{"compound": "amorphous oxide of In and Zn in the atomic ratio 1:2", "system": "Zn atom (bonded to 5 O; 3.02 Å from the defect) at interstitial H (charge -1; as a hydroxyl; nearest metals Zn at 2.5 Å, Zn at 2.6 Å, Zn at 2.6 Å, In at 2.7 Å and In at 2.7 Å)", "method": "r2SCAN meta-GGA", "remark": "not checked against measurements; a learned potential made the glass; it may ionize in a larger cell; metals trap two of the electrons, and in HSE06 such forms are almost never as stable as charge +1; includes a lasting rearrangement of the glass; without the cell's charged background, about 0.2 eV higher per unit of positive charge; with the core hole its sign may differ", "initial-state ΔBE(Zn 1s) vs. the Zn mean in the defect-free film [eV]": -0.02, "initial-state ΔBE(Zn 1s) vs. the same atom without the defect [eV]": 0.06}
{"compound": "amorphous oxide of Ga and Zn in the atomic ratio 1:1", "system": "Zn atom (bonded to 4 O; 3.40 Å from the defect) at an O vacancy (charge 0; the missing O was bonded to 2 Ga and 1 Zn; nearest metals Zn at 1.4 Å, Ga at 1.7 Å, Ga at 3.0 Å, Ga at 3.1 Å and Ga at 3.4 Å)", "method": "r2SCAN meta-GGA", "remark": "not checked against measurements; a learned potential made the glass; with the core hole its sign may differ", "initial-state ΔBE(Zn 1s) vs. the Zn mean in the defect-free film [eV]": -0.36, "initial-state ΔBE(Zn 1s) vs. the same atom without the defect [eV]": 0.26}
{"compound": "amorphous oxide of Ga and Zn in the atomic ratio 1:2", "system": "Zn atom (bonded to 3 O and 1 H; to 4 O without the defect; 1.62 Å from the defect) at interstitial H (charge -1; as H on metal; nearest metals Zn at 1.6 Å, Zn at 1.6 Å, Ga at 3.0 Å, Zn at 3.5 Å and Zn at 3.6 Å)", "method": "r2SCAN meta-GGA", "remark": "not checked against measurements; a learned potential made the glass; usually not the lowest form at this charge; includes a lasting rearrangement of the glass; without the cell's charged background, about 0.2 eV higher per unit of positive charge; with the core hole its sign may differ", "initial-state ΔBE(Zn 1s) vs. the Zn mean in the defect-free film [eV]": 0.70, "initial-state ΔBE(Zn 1s) vs. the same atom without the defect [eV]": 0.73}
{"compound": "amorphous oxide of In and Zn in the atomic ratio 1:3", "system": "Zn atom (bonded to 4 O; 3.42 Å from the defect) at an O vacancy holding one H (charge -1; as H on metal; the missing O was bonded to 2 In and 2 Zn; nearest metals Zn at 1.9 Å, In at 1.9 Å, Zn at 2.1 Å, In at 2.4 Å and Zn at 2.7 Å)", "method": "r2SCAN meta-GGA", "remark": "not checked against measurements; a learned potential made the glass; it may ionize in a larger cell; metals trap two of the electrons, and in HSE06 such forms are almost never as stable as charge +1; without the cell's charged background, about 0.2 eV higher per unit of positive charge; with the core hole its sign may differ", "initial-state ΔBE(Zn 1s) vs. the Zn mean in the defect-free film [eV]": 0.51, "initial-state ΔBE(Zn 1s) vs. the same atom without the defect [eV]": -0.08}
{"compound": "amorphous oxide of Ga and Zn in the atomic ratio 1:5", "system": "Zn atom (bonded to 4 O; 3.18 Å from the defect) at an O vacancy holding one H (charge +1; as H on metal; the missing O was bonded to 2 Ga and 1 Zn; nearest metals Ga at 1.9 Å, Ga at 2.0 Å, Zn at 2.6 Å, Zn at 3.0 Å and Zn at 3.4 Å)", "method": "r2SCAN meta-GGA", "remark": "not checked against measurements; a learned potential made the glass; without the cell's charged background, about 0.2 eV higher per unit of positive charge; with the core hole its sign may differ", "initial-state ΔBE(Zn 1s) vs. the Zn mean in the defect-free film [eV]": 0.11, "initial-state ΔBE(Zn 1s) vs. the same atom without the defect [eV]": 0.20}